First-principles data

Crystal  Space group  Case  Method  Average volume per atom [A^3/atom]
Sb4N6Se  Pnnm  at 2 GPa  SevenNet-l3i5 (machine-learned potential)  16